1. ordered In0.5Al0.5Te (space group I4/mcm): r2SCAN+SOC (remark: The undoped crystal's own electrons and holes change the coefficient by 10 μV/K or more up to 10¹⁹ per cm³ at 300 K, up to 10¹⁹ at 600 K and up to 10²⁰ at 900 K, and the second set's often at heavier doping and lower temperature too. Those values hang on the gap, and on giving electrons and holes the same relaxation time. r2SCAN usually makes a gap too narrow. HSE06 gives these bands a gap of 0.18 eV) intrinsic thermopower at 300 K 70 μV/K, intrinsic thermopower at 600 K 39 μV/K, intrinsic thermopower at 900 K 14 μV/K
2. Zn3BeSe4 (space group I-42m), electrons: HSE06+SOC maximum power factor divided by relaxation time at 300 K 1.6 ×10¹⁰ W/(m K² s), maximum power factor divided by relaxation time at 600 K 4.4 ×10¹⁰ W/(m K² s), maximum power factor divided by relaxation time at 900 K 8.0 ×10¹⁰ W/(m K² s)
3. potassium iodate (space group R3): r2SCAN meta-GGA (remark: has imaginary modes; without LO-TO splitting) highest Γ-point phonon frequency 797 cm⁻¹
4. Nb3AsTe3 (space group P63/m): PBEsol+SOC maximum phonon energy 34 meV
5. Sn2HfBa3O9 (space group P-3m1): r2SCAN meta-GGA one-dimensional rms displacement of Ba atoms at 0 K 0.035 Å, one-dimensional rms displacement of Hf atoms at 0 K 0.026 Å, one-dimensional rms displacement of Sn atoms at 0 K 0.028 Å, one-dimensional rms displacement of O atoms at 0 K 0.060 Å
6. CrSiF6 (space group P-1): r2SCAN+U and HSE06 strongest infrared line wavenumber 654 cm⁻¹, IR intensity of the most intense mode 779 km/mol, infrared intensity sum 2929 km/mol, ωLO,max 902 cm⁻¹
7. Ca3AsCl3 (space group Pm-3m), at 600 K: r2SCAN+rVV10 cubic anharmonicity of the forces at classical thermal amplitudes as a percentage of the harmonic term 26, Γ_4ph as a percentage of Γ_total for heat-carrying phonons 36, percentage of lattice thermal conductivity from wave-like tunnelling 15
8. two-layer pseudowollastonite (calcium metasilicate) (space group C2/c), hole-type charge carriers: r2SCAN+SOC Seebeck coefficient at 600 K and a carrier concentration of 1e+18 cm⁻³ 779 μV/K, Seebeck coefficient at 600 K and a carrier concentration of 1e+19 cm⁻³ 581 μV/K, Seebeck coefficient at 600 K and a carrier concentration of 1e+20 cm⁻³ 383 μV/K, Seebeck coefficient at 600 K and a carrier concentration of 1e+21 cm⁻³ 186 μV/K